DFT results

At the r2SCAN meta-GGA level, iridium-193 Mössbauer spectra of Lu3Ir in Pnma, #62 shows a quadrupole splitting ΔE_Q of Ir of 2.78 mm/s, a main component V_zz of the EFG tensor at Ir of 17.3 ×10²¹ V/m² and an iridium electric field gradient (EFG) asymmetry parameter of 0.50.
At the r²SCAN+rVV10 with HSE06 band edges level, monoclinic Bi2Se3O10 (100)/tetragonal BaWO4 (112) (remark: this method missed its lab check) shows a hole barrier from Bi2Se3O10 into BaWO4 of 0.28 eV and an electron barrier from BaWO4 into Bi2Se3O10 of -1.49 eV.